Compound & Symmetry & Method & Result \\
\hline
AgPt$_{9}$Nb$_{2}$ & #123 & r²SCAN & ρλ along the worst axis 23.2 ×10⁻¹⁶ Ω m² \\
Sc$_{3}$N$_{2}$ & #166 & r²SCAN & ρλ along the worst axis 32.5 ×10⁻¹⁶ Ω m² \\
SnPd$_{6}$Cr & #123 & r²SCAN & ρλ along the worst axis 16.2 ×10⁻¹⁶ Ω m² \\
ZnCu$_{8}$Ni$_{2}$ & #12 & r²SCAN & ρλ along the worst axis 8.28 ×10⁻¹⁶ Ω m² \\
Ga$_{10}$AuLa$_{2}$ & #139 & r²SCAN & ρλ along the worst axis 86.9 ×10⁻¹⁶ Ω m² \\
Pd4Ag3Au4 & Immm & r²SCAN & ρλ along the worst axis 16.8 ×10⁻¹⁶ Ω m² \\
La2IrAgC & P4/mmm & r²SCAN & ρλ along the worst axis 21.1 ×10⁻¹⁶ Ω m² \\
NbTaB$_{2}$ & #38 & r²SCAN & ρλ along the worst axis 19.3 ×10⁻¹⁶ Ω m² \\
ZnSc$_{8}$C$_{4}$ & #12 & r²SCAN & ρλ along the worst axis 83.0 ×10⁻¹⁶ Ω m²; spin polarisation of the current 15 % \\
Bi$_{4}$InBa$_{4}$ & #137 & r2SCAN+rVV10 & ρλ along the worst axis 55.5 ×10⁻¹⁶ Ω m² \\
BaPd3Te2 & C2/m & r²SCAN & ρλ along the worst axis 55.0 ×10⁻¹⁶ Ω m² \\
Ga$_{6}$Ag$_{5}$Mg & #12 & r²SCAN & ρλ along the worst axis 13.3 ×10⁻¹⁶ Ω m² \\
Pd3Ag4 & Immm & r²SCAN & ρλ along the worst axis 18.4 ×10⁻¹⁶ Ω m² \\
Ga$_{2}$ZnNiSc$_{4}$ & #166 & r²SCAN & ρλ along the worst axis 19.9 ×10⁻¹⁶ Ω m² \\
Al$_{8}$CuY$_{2}$ & #123 & r²SCAN & ρλ along the worst axis 26.5 ×10⁻¹⁶ Ω m² \\
La2Ir3ZnSn4 & P-4m2 & r²SCAN & ρλ along the worst axis 45.5 ×10⁻¹⁶ Ω m² \\
Fe5Pd5Pt2 & C2/m & r²SCAN & ρλ along the worst axis 15.2 ×10⁻¹⁶ Ω m²; spin polarisation of the current 73 % \\
Ag$_{4}$Pd$_{2}$Sr$_{3}$ & #12 & r²SCAN & ρλ along the worst axis 31.3 ×10⁻¹⁶ Ω m² \\
Co$_{3}$La$_{4}$ & #166 & r²SCAN & ρλ along the worst axis 52.5 ×10⁻¹⁶ Ω m² \\
AlZn$_{7}$Ca$_{2}$ & #115 & r²SCAN & ρλ along the worst axis 15.0 ×10⁻¹⁶ Ω m² \\
Au$_{12}$Cu$_{6}$Ge & #148 & r²SCAN & ρλ along the worst axis 17.8 ×10⁻¹⁶ Ω m² \\
Cu$_{2}$PdNb & #59 & r²SCAN & ρλ along the worst axis 23.0 ×10⁻¹⁶ Ω m² \\
InMgBa & #44 & r²SCAN & ρλ along the worst axis 41.1 ×10⁻¹⁶ Ω m²; spin polarisation of the current 28 % \\
Sn$_{2}$Au$_{15}$La$_{2}$ & #166 & r²SCAN & ρλ along the worst axis 25.5 ×10⁻¹⁶ Ω m² \\